Simulation summary

MeOH adsorbed on bare Ru(10-10), coverage 1.09 per nm², intact by r2SCAN+rVV10 (remark: this method missed its lab check) -> electronic adsorption energy ΔE_ads, exothermic negative -1.07 eV
Co(iPr-dad)2 adsorbed on Co/Si-terminated CoSi2(110), iPr-dad: 1,4-diisopropyl-1,4-diazabutadiene by r2SCAN+rVV10//rev-vdW-DF2 (remark: the same calculation in rev-vdW-DF2 missed its lab check) -> adsorbate binding energy (negative = attractive) -1.74 eV, formation energy ΔEf with respect to solid cobalt and gaseous CH4, NH3 and H2 16.11 eV
SiH3(NMe2) adsorbed on bare WC(0001), ending in W, coverage 1.14 per nm², intact by vdW-DF2 (remark: the same calculation in r2SCAN+rVV10 missed its lab check) -> electronic adsorption energy ΔE_ads, exothermic negative -2.11 eV
CH2CCHC(CH2)OH/NiSi(010) (Ni/Si-terminated, axis convention b < a < c) by optB88-vdW//rev-vdW-DF2 (remark: the same calculation in rev-vdW-DF2 missed its lab check) -> adsorbate binding energy (negative = attractive) -3.39 eV, formation energy E_f with respect to gaseous CH4, H2O and H2 4.27 eV
IrF6 adsorbed on Ir(111) precovered with 21.3 B per nm², 1.03 nm² cell by optB88-vdW//rev-vdW-DF2 (remark: the same calculation in rev-vdW-DF2 missed its lab check on clean surfaces; the surface itself rearranges; an adsorbed state may be short-lived; the search may have missed a lower arrangement of the layer) -> adsorbate binding energy (negative = attractive) -4.93 eV, adsorption energy relative to that on the clean surface (positive = destabilized) -2.41 eV
MoCp2Cl2 adsorbed on Mo(110) precovered with 11.4 O per nm², surface cell area 1.75 nm² by RPBE//rev-vdW-DF2 (remark: the same calculation in rev-vdW-DF2 missed its lab check on clean surfaces; the layer has a lower arrangement that the search missed) -> adsorbate binding energy (negative = attractive) -0.92 eV
CH3OH(ads) on Rh(111) with an initial EtCp coverage of 1.9 per nm², surface cell area 1.57 nm² by r2SCAN+rVV10//rev-vdW-DF2 (remark: the same calculation in rev-vdW-DF2 missed its lab check on clean surfaces; the slab's lower magnetic state isn't used) -> adsorbate binding energy (negative = attractive) -0.68 eV
AlMe2(O-i-Pr) on the bare Pd(111) surface, adsorbed without dissociation, 0.95/nm² by rev-vdW-DF2 (remark: the same calculation in r2SCAN+rVV10 missed its lab check; partly dissociated, with a bond stretched by over 18%; counts from the monomer, though the vapour can be largely dimers) -> electronic adsorption energy ΔE_ads, exothermic negative -2.11 eV
α-quartz SiO2(10-10) with 7.6 vicinal silanols per nm² and adsorbed NH2, adsorbed without dissociation, 0.76/nm² by RPBE-D3//r2SCAN+rVV10 (remark: the same calculation in r2SCAN+rVV10 missed its lab check) -> electronic adsorption energy ΔE_ads, exothermic negative -0.49 eV
AlCl3 adsorbed on the Al-terminated Al3Ta(110) surface precovered with 17.2 Al atoms/nm², surface cell area 1.4 nm² by optB88-vdW//rev-vdW-DF2 (remark: the same calculation in rev-vdW-DF2 missed its lab check on clean surfaces) -> adsorbate binding energy (negative = attractive) -1.22 eV, adsorption energy relative to that on the clean surface (positive = destabilized) 1.08 eV
NH2 adsorbed on hydroxylated rutile SnO2(110), with 4.7 terminal OH and 4.7 bridging OH per nm², coverage 0.78 per nm², intact by ωB97M-V//r2SCAN+rVV10 (remark: not checked against measurements; depends on the slab's thickness; at best metastable, as a reacted form is lower in r2SCAN+rVV10) -> electronic adsorption energy ΔE_ads, exothermic negative -0.38 eV
acetic acid adsorbed on hydroxylated α-Al2O3(0001), with 5.1 terminal OH and 5.1 bridging OH per nm², adsorbed without dissociation, 0.73/nm² by r2SCAN+rVV10 (remark: not checked against measurements; a bond of the surface opens) -> electronic adsorption energy ΔE_ads, exothermic negative -1.54 eV
SiHCl3 adsorbed on the Si-terminated TaSi2(10-12) surface precovered with 11.8 Si atoms/nm², surface cell area 1.53 nm² by r2SCAN+rVV10//rev-vdW-DF2 (remark: the same calculation in rev-vdW-DF2 missed its lab check on clean surfaces) -> adsorbate binding energy (negative = attractive) -0.49 eV
RuO4 adsorbed on aminated monoclinic HfO2(001), with 3.8 bridging NH2 and 3.8 bridging OH per nm², adsorbed without dissociation, 0.95/nm² by RPA@PBEsol//r2SCAN+rVV10 (remark: not checked against measurements; the surface is metastable, as it has a lower form) -> electronic adsorption energy ΔE_ads, exothermic negative -0.31 eV
Si2H6 adsorbed on (112)-oriented, Si-terminated tetragonal WSi2 after prior adsorption of 16.9 F atoms/nm², surface cell area 1.24 nm² by optB88-vdW//rev-vdW-DF2 (remark: the same calculation in rev-vdW-DF2 missed its lab check on clean surfaces; the surface itself rearranges; the layer rearranges into a lower form than its reference; the layer has a lower arrangement that the search missed; may include a further rebuilding of the surface) -> adsorbate binding energy (negative = attractive) -0.46 eV, adsorption energy relative to that on the clean surface (positive = destabilized) 0.00 eV
AcOH/Au(111) (clean surface), adsorbed without dissociation, 0.86/nm² by rev-vdW-DF2 (remark: the same calculation in r2SCAN+rVV10 missed its lab check; the real surface's reconstruction is left out) -> electronic adsorption energy ΔE_ads, exothermic negative -0.38 eV
CH4 on beta-Si3N4 (10-10) having 4.5 NH2/nm² plus 4.5 NH/nm², adsorbed without dissociation, 0.76/nm² by RPBE-D3//r2SCAN+rVV10 (remark: not checked against measurements) -> electronic adsorption energy ΔE_ads, exothermic negative -0.23 eV
Ru(CO)5 on Al-terminated RuAl(100) with a preadsorbed CH3 density of 6.2 × 10¹⁴ cm⁻², surface cell area 1.61 nm² by optB88-vdW//rev-vdW-DF2 (remark: the same calculation in rev-vdW-DF2 missed its lab check on clean surfaces) -> adsorbate binding energy (negative = attractive) -0.84 eV, adsorption energy relative to that on the clean surface (positive = destabilized) 1.32 eV
SiBr2 adsorbed on the ScSi (010) face terminated by scandium and silicon (c axis shortest, b axis longest) by RPBE//rev-vdW-DF2 (remark: the same calculation in rev-vdW-DF2 missed its lab check) -> adsorbate binding energy (negative = attractive) -2.56 eV, formation energy E_f with respect to gaseous HBr, SiH4 and H2 -2.69 eV
CF4 on the Ge(100)-(2×1):Cl surface, one Cl on every dimer atom, adsorbed without dissociation, 0.78/nm² by RPBE-D3//r2SCAN+rVV10 (remark: not checked against measurements) -> electronic adsorption energy ΔE_ads, exothermic negative -0.08 eV
SiBr4 adsorbed on Si(111), with one H on each top Si atom, coverage 0.87 per nm², intact by RPBE-D3//r2SCAN+rVV10 (remark: not checked against measurements) -> electronic adsorption energy ΔE_ads, exothermic negative -0.37 eV
CH4 on a fluorinated monoclinic ZrO2(001) slab with 7.5 F in bridging sites per nm², adsorbed without dissociation, 0.93/nm² by ωB97M-V//r2SCAN+rVV10 (remark: not checked against measurements) -> electronic adsorption energy ΔE_ads, exothermic negative -0.29 eV
SiH2Cl2 adsorbed on Ru/Si-terminated CsCl-type RuSi(110) precovered with 3.1 PF3 per nm², 0.97 nm² cell by RPBE//rev-vdW-DF2 (remark: the same calculation in rev-vdW-DF2 missed its lab check on clean surfaces; it may split as it lands) -> adsorbate binding energy (negative = attractive) 0.06 eV
Ru(EtCp)2 adsorbed on bare In0.5Ga0.5As(110), adsorbed without dissociation, 0.51/nm² by RPBE-D3//r2SCAN+rVV10 (remark: the same calculation in r2SCAN+rVV10 missed its lab check; the alloy is an ordered stand-in) -> electronic adsorption energy ΔE_ads, exothermic negative -0.79 eV
Ti(CH3)Cl3 on the Al-terminated (110) surface of Al3Ti precovered with 10.7 C/nm², surface cell area 1.4 nm² by r2SCAN+rVV10//rev-vdW-DF2 (remark: the same calculation in rev-vdW-DF2 missed its lab check on clean surfaces; the surface itself rearranges; the layer rearranges into a lower form than its reference; an adsorbed state may be short-lived; it may split as it lands; may include a further rebuilding of the surface) -> adsorbate binding energy (negative = attractive) -4.37 eV, adsorption energy relative to that on the clean surface (positive = destabilized) -2.03 eV
NiCp(NO) adsorbed on Al-terminated Ni2Al3(10-11) by rev-vdW-DF2 (remark: this method missed its lab check; some starts fell apart, so it may be short-lived) -> adsorbate binding energy (negative = attractive) -3.24 eV, formation energy relative to Ni(s), CH4(g), NH3(g), H2O(g) and H2(g) 5.95 eV
SiHMe3 adsorbed on bare Al(111), coverage 0.91 per nm², intact by vdW-DF2 (remark: the same calculation in r2SCAN+rVV10 missed its lab check) -> electronic adsorption energy ΔE_ads, exothermic negative -0.33 eV
SiMe2(NMe2)2 adsorbed on fluorinated rutile TiO2(110), with 5.2 terminal F and 5.2 bridging F per nm², coverage 0.87 per nm², intact by r2SCAN+rVV10 (remark: not checked against measurements; the gap nearly closes, so it's sensitive to the cell and method; depends on the slab's thickness; the surface is metastable, as it has a lower form) -> electronic adsorption energy ΔE_ads, exothermic negative -1.27 eV
Al(C2H5)3 adsorbate on the CoAl(110) slab with mixed Al–Co termination and a pre-existing adlayer of 2.2 CH2CHCH2 units per nm², surface cell area 0.91 nm² by RPBE//rev-vdW-DF2 (remark: the same calculation in rev-vdW-DF2 missed its lab check on clean surfaces; an adsorbed state may be short-lived) -> adsorbate binding energy (negative = attractive) 0.73 eV, adsorption energy relative to that on the clean surface (positive = destabilized) 0.98 eV
aniline adsorbed on AlN(10-10), with one OH on each top Al and one H on each top N, adsorbed without dissociation, 1.08/nm² by RPBE-D3//r2SCAN+rVV10 (remark: not checked against measurements; the surface is metastable, as it has a lower form) -> electronic adsorption energy ΔE_ads, exothermic negative -0.64 eV
WF6 adsorbed on bare monoclinic WO3(001), coverage 0.92 per nm², intact by HSE06-D3//r2SCAN+rVV10 (remark: not checked against measurements) -> electronic adsorption energy ΔE_ads, exothermic negative -0.67 eV
SiHCl3 adsorbed on Si-terminated PtSi(011) (axes b < a < c) precovered with 17.7 Pt per nm², 1.58 nm² cell by r2SCAN+rVV10//rev-vdW-DF2 (remark: the same calculation in rev-vdW-DF2 missed its lab check on clean surfaces; an adsorbed state may be short-lived; it may split as it lands) -> adsorbate binding energy (negative = attractive) -0.83 eV